Simulation summary

DFT-r2SCAN predicts that Y$_{3}$La$_{3}$P$_{2}$As$_{4}$ in C2 has a density of states within about 0.4 eV of the Fermi level of 0.084 states/eV per atom and an energy of mixing from La3PAs2 and Y3PAs2 in the Immm structure of 24.66 meV/atom. BEEF-vdW gives Sb$_{\mathrm{Se}}$ (3-fold site) in paraguanajuatite (Bi$_{2}$Se$_{3}$) (1 out of 21) (remark: doubtful: it includes the strain energy of another functional's geometry) a substitution energy of 1.4 eV. HSEsol gives NiTi in Cmcm a calculated band gap of 0.0 eV. When NiTi (phase not stated) is measured, the band gap is 0 eV (metallic, no gap). DFT-PBEsol predicts that a neutral Ti vacancy (site 3 of 4) in Ti5VC3 in Cmmm (36-atom cell, from the pure elements) has a defect formation energy of 5.1 eV.